Simulation summary

When a Ge dangling bond (backed by three Ge) near the interface of HfO2 on Ge(001) (0.7 Å into the Ge from interface 2, the lower (001) face of Ge against HfO2, total charge 0, reaction: Ge-H → bare Ge + H on a nearby anion) is calculated with RPBE (remark: one path at one site in one model; not checked against measurements), the barrier for the forward reaction is 0.36 eV, the activation energy for the reverse reaction, Ea,r is 1.09 eV and the reaction energy ΔEr (EFS − EIS) is -0.73 eV.
When an O vacancy near the interface of orthorhombic HfO₂(100) on amorphous SiO₂ (5.0 Å into the amorphous SiO2 from interface 1, total charge 0, reaction: Si-Si + H2O → Si-OH + H-Si) is calculated with r²SCAN+rVV10 (remark: one path at one site in one model; may include a change elsewhere in the stack; the start differs between HSE06 and r2SCAN; not checked against measurements), the barrier for the forward reaction is 1.24 eV.
When the interface of SiO₂ on Si₀.₅Ge₀.₅(001) (strained to match Si) with a nearby Si dangling bond whose three back bonds go to Ge, O and Si (0.7 Å into the Si0.5Ge0.5 from interface 2, total charge 0, reaction: Si-H → bare Si + H on a nearby anion) is calculated with HISS (remark: one path at one site in one model; the same calculation in HSE06 missed its lab check), the barrier for the forward reaction is 3.48 eV, the activation energy for the reverse reaction, Ea,r is 0.72 eV and the reaction energy ΔEr (EFS − EIS) is 2.76 eV.
When an N vacancy near the interface of SiO₂ on polar GaN surfaces (0.7 Å into the GaN from interface 2, the N face, (000-1), of GaN against SiO2, total charge +1, reaction: among the atoms of the N vacancy + H2, a step that breaks Ga-H and Si-H and forms Ga-H and Si-H) is calculated with HISS (remark: one path at one site in one model; a more direct path may be much lower; not checked against measurements), the barrier for the forward reaction is 0.94 eV.
We ran HISS on an O vacancy near the interface of amorphous Al₂O₃ on monolayer MoS₂ (6.2 Å into the amorphous Al2O3 from interface 1, total charge +1, reaction: H in the O vacancy → the vacancy + H on a nearby anion) (remark: one path at one site in one model; may include a change elsewhere in the stack; not checked against measurements) and found that its barrier for the forward reaction is 3.35 eV, its activation energy for the reverse reaction, Ea,r is 0.89 eV and its reaction energy ΔEr (EFS − EIS) is 2.46 eV.
We ran RPBE on a threefold-coordinated Ge atom with one dangling bond and three O neighbours, near the interface between GeO₂ and Ge(001) (3.7 Å into the amorphous GeO2 from interface 2, total charge 0, reaction: Ge-H + HCl → Ge-Cl + H2) (remark: one path at one site in one model; an end point may not be fully relaxed; the reactants have a lower arrangement; not checked against measurements) and found that its barrier for the forward reaction is 2.43 eV and its reaction energy ΔEr (EFS − EIS) is 0.77 eV.
We ran r²SCAN+rVV10 on an N dangling bond (backed by two Ga and one Al) near the interface of Si3N4 on the polar faces of Al0.25Ga0.75N (0.9 Å into the Al0.25Ga0.75N from interface 2, the N face, (000-1), of Al0.25Ga0.75N against Si3N4, total charge 0, reaction: N-H + H′2 → N-H′ + HH′) (remark: one path at one site in one model; not checked against measurements) and found that its barrier for the forward reaction is 2.09 eV, its activation energy for the reverse reaction, Ea,r is 2.09 eV and its reaction energy ΔEr (EFS − EIS) is 0.00 eV.
We ran HSE06 hybrid DFT on a native O atom near the interface of amorphous SiO₂ on beta-Ga₂O₃(2̄01) (1.0 Å into the β-Ga2O3 from interface 1, total charge +1, reaction: O-H → H on another O, sought towards the channel's middle) (remark: one path at one site in one model; not checked against measurements) and found that its barrier for the forward reaction is 1.89 eV, its activation energy for the reverse reaction, Ea,r is 1.85 eV and its reaction energy ΔEr (EFS − EIS) is 0.04 eV.
We ran r²SCAN+rVV10 on a threefold-coordinated Ga with a dangling bond, bonded to two As and one O, near the interface of Al₂O₃ on the cation-terminated In₀.₅Ga₀.₅As(001) surface (0.5 Å into the In0.5Ga0.5As from interface 2, the lower cation-terminated (001) face of In0.5Ga0.5As against Al2O3, total charge 0, reaction: Ga• + H2S → Ga-SH + H) (remark: one path at one site in one model; the released atom ends up bonded, not free; not checked against measurements) and found that its barrier for the forward reaction is 0.90 eV.
We ran HISS on a regular Si-O bond near the interface of orthorhombic Hf0.5Zr0.5O2(100) on amorphous SiO2 (0.6 Å into the amorphous SiO2 from interface 1, total charge 0, reaction: Si-O + HCl → Si-Cl + H-O) (remark: one path at one site in one model; not checked against measurements) and found that its barrier for the forward reaction is 3.12 eV, its activation energy for the reverse reaction, Ea,r is 2.17 eV and its reaction energy ΔEr (EFS − EIS) is 0.95 eV.
When a Si dangling bond (backed by three Si, a centre of the Pb family) near the interface of SiO₂ on pseudomorphic Si₀.₇₅Ge₀.₂₅(110) with the in-plane lattice constant of Si (0.9 Å into the Si0.75Ge0.25 from interface 1, total charge 0, reaction: Si-H + H′2 → Si-H′ + HH′) is calculated with HSE06 hybrid DFT (remark: one path at one site in one model; this method missed its lab check), the barrier for the forward reaction is 2.63 eV, the activation energy for the reverse reaction, Ea,r is 2.62 eV and the reaction energy ΔEr (EFS − EIS) is 0.01 eV.
We ran RPBE on a normal Si–N bond at the polar-face nitrided SiO₂/4H-SiC interfaces (1.6 Å into the amorphous SiO2 from interface 1, the Si face, (0001), of 4H-SiC against nitrided SiO2, total charge 0, reaction: Si-N + HF → Si-F + H-N) (remark: one path at one site in one model; may include a change elsewhere in the stack; not checked against measurements) and found that its barrier for the forward reaction is 1.35 eV, its activation energy for the reverse reaction, Ea,r is 1.17 eV and its reaction energy ΔEr (EFS − EIS) is 0.19 eV.
We ran HISS on a regular Si-O bond near the HfO₂/Si(001) interface (0.4 Å into the Si from interface 1, the upper (001) face of Si against HfO2, total charge 0, reaction: Si-O + H2O → Si-OH + H-O) (remark: one path at one site in one model; the bonds that change differ from those named; not checked against measurements) and found that its barrier for the forward reaction is 1.59 eV, its activation energy for the reverse reaction, Ea,r is 0.86 eV and its reaction energy ΔEr (EFS − EIS) is 0.73 eV.
When a regular Si-O bond near the Si₄O₅N₂/Si(001) interface (1.4 Å into the amorphous Si4O5N2 from interface 1, total charge 0, reaction: among the atoms of Si-O + H2O, a step that breaks O-H and forms Si-O and O-H) is calculated with RPBE (remark: one path at one site in one model; a more direct path may be much lower; not checked against measurements), the barrier for the forward reaction is 2.09 eV and the activation energy for the reverse reaction, Ea,r is 0.75 eV.
We ran HSE06 hybrid DFT on a dangling bond of N3≡Ga• type near the GaN(0001)/HfO₂ interface (0.7 Å into the GaN from interface 1, the Ga face, (0001), of GaN against HfO2, total charge 0, reaction: Ga-H + H′2 → Ga-H′ + HH′) (remark: one path at one site in one model; not checked against measurements) and found that its barrier for the forward reaction is 1.48 eV, its activation energy for the reverse reaction, Ea,r is 1.48 eV and its reaction energy ΔEr (EFS − EIS) is 0.00 eV.
We ran HSE06 hybrid DFT on a near-interface Ge dangling-bond defect backed by one Ge and two Si at SiO₂ on relaxed Si₀.₂₅Ge₀.₇₅(001) (1.4 Å into the Si0.25Ge0.75 from interface 1, total charge 0, reaction: Ge• + HCl → Ge-Cl + H) (remark: one path at one site in one model; the released atom ends up bonded, not free; not checked against measurements) and found that its barrier for the forward reaction is 0.89 eV, its activation energy for the reverse reaction, Ea,r is 1.07 eV and its reaction energy ΔEr (EFS − EIS) is -0.17 eV.
When O-vacancy defect near the interface of an amorphous Al₂O₃ film on amorphous SiO₂ (0.9 Å into the amorphous SiO2 from interface 1, total charge +1, reaction: Si-H-Si → Si-Si + H on a nearby anion) is calculated with HISS (remark: one path at one site in one model; not checked against measurements), the barrier for the forward reaction is 1.40 eV, the activation energy for the reverse reaction, Ea,r is 1.35 eV and the reaction energy ΔEr (EFS − EIS) is 0.05 eV.
We ran r2SCAN meta-GGA on an O vacancy near the interface of Al2O3 on GaN(0001) (1.1 Å into the amorphous Al2O3 from interface 1, the Ga face, (0001), of GaN against Al2O3, total charge +2, reaction: H in the O vacancy + H on a nearby anion → the vacancy + H2) (remark: one path at one site in one model; not checked against measurements) and found that its barrier for the forward reaction is 0.55 eV, its activation energy for the reverse reaction, Ea,r is 0.37 eV and its reaction energy ΔEr (EFS − EIS) is 0.18 eV.
When an O vacancy near the interface of amorphous Y2O3 on amorphous SiO2 (0.7 Å into the amorphous Y2O3 from interface 1, total charge 0, reaction: the O vacancy + H2 → 2 H on its cations) is calculated with r2SCAN meta-GGA (remark: one path at one site in one model; the H2 is bound to the site; the start is hardly a minimum; not checked against measurements), the barrier for the forward reaction is 0.03 eV and the reaction energy ΔEr (EFS − EIS) is -1.23 eV.
When a non-defective O atom near the interface of amorphous Al₂O₃ on SnO(001) (2.6 Å into the amorphous Al2O3 from interface 2, total charge +1, reaction: O-H → H on another O, sought towards the channel's middle) is calculated with HSE06+D3(BJ) (remark: one path at one site in one model; not checked against measurements), the barrier for the forward reaction is 0.04 eV, the activation energy for the reverse reaction, Ea,r is 1.20 eV and the reaction energy ΔEr (EFS − EIS) is -1.16 eV.
When an O vacancy near the interface of monoclinic ZrO2(001) on amorphous SiO2 (0.2 Å into the monoclinic ZrO2 from interface 1, total charge 0, reaction: the O vacancy + H2 → 2 H on its cations) is calculated with RPBE (remark: one path at one site in one model; not checked against measurements), the barrier for the forward reaction is 0.93 eV, the activation energy for the reverse reaction, Ea,r is 1.38 eV and the reaction energy ΔEr (EFS − EIS) is -0.45 eV.
We ran r2SCAN meta-GGA on a regular Si-N bond near the Si₂N₂O/Si(001) interface (2.2 Å into the amorphous Si2N2O from interface 1, total charge 0, reaction: Si-N + H2 → Si-H + H-N) (remark: one path at one site in one model; the top is that of the reactants' approach, before the bond breaks; not checked against measurements) and found that its barrier for the forward reaction is 0.85 eV and its activation energy for the reverse reaction, Ea,r is 1.68 eV.
We ran HISS on an O vacancy near the interface of amorphous SiO₂ on monolayer MoS₂ (4.5 Å into the amorphous SiO2 from interface 1, total charge 0, reaction: Si-Si + a free H atom → Si• + H-Si, or a bridge of H) (remark: one path at one site in one model; may include a change elsewhere in the stack; the start is hardly a minimum; not checked against measurements) and found that its barrier for the forward reaction is 0.01 eV and its reaction energy ΔEr (EFS − EIS) is -0.83 eV.
We ran r²SCAN+rVV10 on Si DB with Si_2O backbonding near the SiO₂/Si(001) interface (1.2 Å into the Si from interface 1, total charge 0, reaction: Si-H + HCl → Si-Cl + H2) (remark: one path at one site in one model; the reactants have a lower arrangement; not checked against measurements) and found that its barrier for the forward reaction is 0.87 eV and its reaction energy ΔEr (EFS − EIS) is -1.38 eV.